Computed values

Calculations on one H substituting for O in amorphous In-Ga-Zn oxide (In:Ga:Zn = 3:1:2) (average over sites) with DD-PBE0 (remark: a learned potential made the glass; not checked against measurements) yield a reaction energy per H for filling the vacancy from H₂ gas (negative = favorable), charge state 0 when empty and +1 when filled, Fermi level at the CBM of -0.25 eV and a reaction energy per H for filling the vacancy from H₂ gas (negative = favorable), charge state +2 when empty and +1 when filled, Fermi level at the CBM of -0.51 eV.

Calculations on one H substituting for O in amorphous In-Ga-Zn oxide (In:Ga:Zn = 3:1:1) (average over 3 sites with 3 In around the site) with HSE06 (remark: a learned potential made the glass; not checked against measurements) yield a reaction energy per H for filling the vacancy from H₂ gas (negative = favorable), charge state 0 when empty and +1 when filled, Fermi level at the CBM of -0.20 eV and a reaction energy per H for filling the vacancy from H₂ gas (negative = favorable), charge state +2 when empty and +1 when filled, Fermi level at the CBM of -0.22 eV.

With HISS, we obtain for a V_O filled by one H in amorphous In-Ga-O, In:Ga = 1:1 (average over sites) (remark: a learned potential made the glass; not checked against measurements) a reaction energy per H for filling the vacancy from H₂ gas (negative = favorable), charge state 0 when empty and +1 when filled, Fermi level at the CBM of -0.12 eV and a reaction energy per H for filling the vacancy from H₂ gas (negative = favorable), charge state +2 when empty and +1 when filled, Fermi level at the CBM of -0.79 eV.

With HSE06 (relaxed in HSE06), we obtain for an O vacancy holding two H in amorphous In-Ga-Zn oxide (In:Ga:Zn = 5:1:6) (mean over sites) (remark: a learned potential made the glass; not checked against measurements) a reaction energy per H for filling the vacancy from H₂ gas (negative = favorable), charge state 0 when empty and 0 when filled, Fermi level at the CBM of 0.24 eV and a reaction energy per H for filling the vacancy from H₂ gas (negative = favorable), charge state +2 when empty and 0 when filled, Fermi level at the CBM of 0.33 eV.

With DD-PBE0, we obtain for one H substituting for O in amorphous In-Ga-Zn oxide (In:Ga:Zn = 1:2:1) (average over sites) (remark: a learned potential made the glass; not checked against measurements) a reaction energy per H for filling the vacancy from H₂ gas (negative = favorable), charge state 0 when empty and +1 when filled, Fermi level at the CBM of 0.12 eV and a reaction energy per H for filling the vacancy from H₂ gas (negative = favorable), charge state +2 when empty and +1 when filled, Fermi level at the CBM of -1.20 eV.

Calculations on a V_O filled by one H in amorphous In-Ga-O, In:Ga = 1:5 (average over 10 sites with 3 Ga around the site) with HSE06 (remark: a learned potential made the glass; not checked against measurements) yield a reaction energy per H for filling the vacancy from H₂ gas (negative = favorable), charge state 0 when empty and +1 when filled, Fermi level at the CBM of 0.00 eV and a reaction energy per H for filling the vacancy from H₂ gas (negative = favorable), charge state +2 when empty and +1 when filled, Fermi level at the CBM of -0.72 eV.

With r2SCAN, we obtain for an O vacancy holding two H in amorphous InGaZnO4 (cooled at 270 K/ps) (mean over sites) (remark: a learned potential made the glass; not checked against measurements) a reaction energy per H for filling the vacancy from H₂ gas (negative = favorable), charge state 0 when empty and 0 when filled, Fermi level at the CBM of 0.12 eV and a reaction energy per H for filling the vacancy from H₂ gas (negative = favorable), charge state +2 when empty and 0 when filled, Fermi level at the CBM of 0.30 eV.

Calculations on an O vacancy holding two H in amorphous Ga-Zn oxide (Ga:Zn = 1:1) (mean over sites) with r2SCAN (remark: a learned potential made the glass; not checked against measurements) yield a reaction energy per H for filling the vacancy from H₂ gas (negative = favorable), charge state 0 when empty and 0 when filled, Fermi level at the CBM of 0.05 eV and a reaction energy per H for filling the vacancy from H₂ gas (negative = favorable), charge state +2 when empty and 0 when filled, Fermi level at the CBM of -0.32 eV.

Calculations on an O vacancy holding one H in amorphous In-Ga oxide (In:Ga = 1:2) (mean over sites) with HSE06 (relaxed in HSE06) (remark: a learned potential made the glass; not checked against measurements) yield a reaction energy per H for filling the vacancy from H₂ gas (negative = favorable), charge state 0 when empty and +1 when filled, Fermi level at the CBM of -0.14 eV and a reaction energy per H for filling the vacancy from H₂ gas (negative = favorable), charge state +2 when empty and +1 when filled, Fermi level at the CBM of -0.66 eV.

Calculations on one H substituting for O in amorphous In-Ga-Zn oxide (In:Ga:Zn = 3:2:1) (mean over 4 sites with 2 In + 1 Ga + 1 Zn around the site) with HSE06 (remark: a learned potential made the glass; not checked against measurements) yield a reaction energy per H for filling the vacancy from H₂ gas (negative = favorable), charge state 0 when empty and +1 when filled, Fermi level at the CBM of -0.75 eV and a reaction energy per H for filling the vacancy from H₂ gas (negative = favorable), charge state +2 when empty and +1 when filled, Fermi level at the CBM of -0.21 eV.

With HSE06 (relaxed in HSE06), we obtain for an O vacancy holding two H in amorphous In₂O₃ (average over sites) (remark: a learned potential made the glass; not checked against measurements) a reaction energy per H for filling the vacancy from H₂ gas (negative = favorable), charge state +2 when empty and 0 when filled, Fermi level at the CBM of 0.97 eV.

Calculations on a V_O+2H complex in a-InZnO (In:Zn = 1:2) (average over sites) with HSE06 (relaxed in HSE06) (remark: a learned potential made the glass; not checked against measurements) yield a reaction energy per H for filling the vacancy from H₂ gas (negative = favorable), charge state 0 when empty and 0 when filled, Fermi level at the CBM of 0.37 eV and a reaction energy per H for filling the vacancy from H₂ gas (negative = favorable), charge state +2 when empty and 0 when filled, Fermi level at the CBM of 0.16 eV.

Calculations on one H substituting for O in amorphous In-Ga-Zn oxide (In:Ga:Zn = 1:1:2) (mean over 6 sites with 1 In + 1 Ga + 2 Zn around the site) with HSE06 (remark: a learned potential made the glass; not checked against measurements) yield a reaction energy per H for filling the vacancy from H₂ gas (negative = favorable), charge state 0 when empty and +1 when filled, Fermi level at the CBM of -0.20 eV and a reaction energy per H for filling the vacancy from H₂ gas (negative = favorable), charge state +2 when empty and +1 when filled, Fermi level at the CBM of -0.41 eV.

With HSE06, we obtain for one H substituting for O in amorphous In-Ga-Zn oxide (In:Ga:Zn = 1:3:2) (averaged over 5 sites with neighbourhood 2 Ga + 1 Zn) (remark: a learned potential made the glass; not checked against measurements) a reaction energy per H for filling the vacancy from H₂ gas (negative = favorable), charge state 0 when empty and +1 when filled, Fermi level at the CBM of 0.18 eV and a reaction energy per H for filling the vacancy from H₂ gas (negative = favorable), charge state +2 when empty and +1 when filled, Fermi level at the CBM of -1.28 eV.

With HSE06, we obtain for a V_O filled by one H in amorphous In-Ga-O, In:Ga = 2:1 (averaged over 4 sites with neighbourhood 2 In + 2 Ga) (remark: a learned potential made the glass; not checked against measurements) a reaction energy per H for filling the vacancy from H₂ gas (negative = favorable), charge state +2 when empty and +1 when filled, Fermi level at the CBM of -0.09 eV.

Calculations on a V_O+2H complex in a-GaZnO (Ga:Zn = 5:1) (average over sites) with HISS (remark: a learned potential made the glass; not checked against measurements) yield a reaction energy per H for filling the vacancy from H₂ gas (negative = favorable), charge state 0 when empty and 0 when filled, Fermi level at the CBM of 0.21 eV and a reaction energy per H for filling the vacancy from H₂ gas (negative = favorable), charge state +2 when empty and 0 when filled, Fermi level at the CBM of -0.78 eV.